Calculated properties

With r²SCAN, we obtain for Ca2MnPt3Si4 (space group P-4m2, no. 115) a plasma frequency ωp of 3.15 eV, a root mean square (RMS) electron velocity on the Fermi surface of 3.86 ×10⁵ m/s, a ρλ of 20.8 ×10⁻¹⁶ Ω m², a minimum plasma frequency of 2.07 eV, a maximum plasma frequency of 3.57 eV and a ρλ product along the best axis of 16.7 ×10⁻¹⁶ Ω m².

Calculations on Er2Ni2In (space group P4/mbm, no. 127) with r²SCAN yield an absorption cross section per particle volume (C_abs/V) for a small sphere immersed in water, 400 to 700 nm of 18 μm²/μm³ and an absorption cross section per particle volume (C_abs/V) for a small sphere immersed in water, 700 to 1350 nm of 5.3 μm²/μm³.

With r²SCAN, we obtain for Ta4C3 (space group C2/m, no. 12) a V/N of 12.3 A^3/atom.

Calculations on Fe2PaF11 (space group Ibam, no. 72) with r2SCAN+U yield a distance to the convex hull of 91 meV atom⁻¹, a calculated density of 4.91 g/cm3 and an energy of formation including the spin-orbit interaction of -3.158 eV per atom.